| Formula | Symmetry | Functional | Result |
|---|---|---|---|
| orthorhombic Cs2HgBr | Cmcm, no. 63 | r2SCAN+rVV10 | Vzz(Hg) 15.1 ×10²¹ V/m²; ηQ(Hg) 0.83; abs(CQ) for Hg 142 MHz; highest NQR transition frequency for Hg 78.6 MHz |
| orthorhombic CsRbAu2Se2 | Amm2, no. 38 | r2SCAN+rVV10 | Vzz(Au) -49.2 ×10²¹ V/m²; ηQ(Au) 0.12; abs(CQ) for Au 651 MHz; highest NQR transition frequency for Au 326 MHz |
| hexagonal UAuGe | P63/mmc, no. 194 | r²SCAN | Vzz(Au) 18.9 ×10²¹ V/m²; ηQ(Au) 0.04; abs(CQ) for Au 249 MHz; highest NQR transition frequency for Au 125 MHz |
| IrAuZn2 | Cmmm | r²SCAN | Vzz(Ir) 16.7 ×10²¹ V/m²; ηQ(Ir) 0.63; abs(CQ) for Ir 329 MHz; highest NQR transition frequency for Ir 175 MHz; Vzz(Au) -25.2 ×10²¹ V/m²; ηQ(Au) 0.26 |
| orthorhombic La3Ir2Ga2 | Pbcm, no. 57 | r²SCAN | Vzz(Ir) 39.7 ×10²¹ V/m²; ηQ(Ir) 0.26; abs(CQ) for Ir 784 MHz; highest NQR transition frequency for Ir 396 MHz |
| monoclinic CaAgAu | C2/m, no. 12 | r²SCAN | Vzz(Au) 17.6 ×10²¹ V/m²; ηQ(Au) 0.64; abs(CQ) for Au 233 MHz; highest NQR transition frequency for Au 124 MHz |
| rhombohedral Ca2Pt3Sb | R-3m, no. 166 | r²SCAN | Vzz(Pt) -18.7 ×10²¹ V/m²; ηQ(Pt) 0.50 |
| orthorhombic BaPtBi | Imma, no. 74 | r2SCAN+rVV10 | Vzz(Pt) -31.1 ×10²¹ V/m²; ηQ(Pt) 0.27 |
| orthorhombic Ba2IrPtSn4 | Amm2, no. 38 | r²SCAN | Vzz(Ir) -10.5 ×10²¹ V/m²; ηQ(Ir) 0.84; abs(CQ) for Ir 207 MHz; highest NQR transition frequency for Ir 115 MHz; Vzz(Pt) 8.51 ×10²¹ V/m²; ηQ(Pt) 0.99 |
| monoclinic SrCa2Ga2 | C2/m, no. 12 | r²SCAN | Vzz(Sr) 6.22 ×10²¹ V/m²; ηQ(Sr) 0.47; abs(CQ) for Sr 45.9 MHz; highest NQR transition frequency for Sr 7.51 MHz; Vzz(Ca) 3.51 ×10²¹ V/m²; ηQ(Ca) 0.38 |
| NbRuPtGa | I-4m2 | r²SCAN | Vzz(Pt) 4.11 ×10²¹ V/m²; ηQ(Pt) 0.00 |
| tetragonal AgPdIrF6 | P42nm, no. 102 | r²SCAN | Vzz(Ir) 10.1 ×10²¹ V/m²; ηQ(Ir) 0.20; abs(CQ) for Ir 199 MHz; highest NQR transition frequency for Ir 100 MHz |
| orthorhombic CsCdAuTe2 | Cmme, no. 67 | r2SCAN+rVV10 | Vzz(Au) -45.9 ×10²¹ V/m²; ηQ(Au) 0.35; abs(CQ) for Au 607 MHz; highest NQR transition frequency for Au 309 MHz |
| hexagonal Sc3Ir2Sn3 | P-62m, no. 189 | r²SCAN | Vzz(Ir) 16.9 ×10²¹ V/m²; ηQ(Ir) 0.00 |
| monoclinic Ti4IrS8 | C2/m, no. 12 | r²SCAN | Vzz(Ir) -3.64 ×10²¹ V/m²; ηQ(Ir) 0.95; abs(CQ) for Ir 71.8 MHz; highest NQR transition frequency for Ir 40.9 MHz |
| orthorhombic MnFe2Al3 | Pmmm, no. 47 | r²SCAN | Vzz(Mn) 5.56 ×10²¹ V/m²; ηQ(Mn) 0.10; abs(CQ) for Mn 44.4 MHz; highest NQR transition frequency for Mn 13.3 MHz; Vzz(Fe) -2.19 ×10²¹ V/m²; ηQ(Fe) 0.66 |
| monoclinic C2H8AuClN4S2 | C2/c, no. 15 | r2SCAN+rVV10 | Vzz(Au) -57.1 ×10²¹ V/m²; ηQ(Au) 0.52; abs(CQ) for Au 755 MHz; highest NQR transition frequency for Au 394 MHz; Vzz(C) 3.15 ×10²¹ V/m²; ηQ(C) 0.09 |
| YAu3Zn3 | R-3 | r²SCAN | Vzz(Au) 16.2 ×10²¹ V/m²; ηQ(Au) 0.04; abs(CQ) for Au 214 MHz; highest NQR transition frequency for Au 107 MHz |
| tetragonal Ag4Au4In | I4/mmm, no. 139 | r²SCAN | Vzz(Au) -3.33 ×10²¹ V/m²; ηQ(Au) 0.77; abs(CQ) for Au 44.0 MHz; highest NQR transition frequency for Au 24.1 MHz |
| tetragonal YSc2Au2 | P4/mbm, no. 127 | r²SCAN | Vzz(Au) 21.8 ×10²¹ V/m²; ηQ(Au) 0.94; abs(CQ) for Au 288 MHz; highest NQR transition frequency for Au 164 MHz |
| tetragonal LaAuTe | P4/nmm, no. 129 | r2SCAN+rVV10 | Vzz(Au) 20.1 ×10²¹ V/m²; ηQ(Au) 0.00 |
| rhombohedral Sr3Pd8Au | R-3m, no. 166 | r²SCAN | Vzz(Au) -33.9 ×10²¹ V/m²; ηQ(Au) 0.00; abs(CQ) for Au 449 MHz; highest NQR transition frequency for Au 224 MHz |
| trigonal Ra3Ir2H12 | P-3m1, no. 164 | r²SCAN | Vzz(Ir) -1.61 ×10²¹ V/m²; ηQ(Ir) 0.00; abs(CQ) for Ir 31.7 MHz; highest NQR transition frequency for Ir 15.9 MHz |
| monoclinic La8Ni2C | C2/m, no. 12 | r²SCAN | Vzz(Ni) 5.48 ×10²¹ V/m²; ηQ(Ni) 0.93; abs(CQ) for Ni 21.5 MHz; highest NQR transition frequency for Ni 12.2 MHz; Vzz(C) 0.17 ×10²¹ V/m²; ηQ(C) 0.54 |